When NbW2C3 (space group P6_3/mmc) is calculated with PBEsol, the formation enthalpy is -0.07 eV atom⁻¹.
When TaTi3Si4 (space group Pm) is calculated with PBE, the formation enthalpy is -0.70 eV atom⁻¹.
When a 2D sheet of InSbS3 is calculated with PET-MAD-S 1.6 (machine-learned potential), the formation enthalpy is -0.49 eV atom⁻¹.
When Ba2RuTaO6 (space group P4/mmm) is calculated with LDA, the formation enthalpy is -3.06 eV atom⁻¹.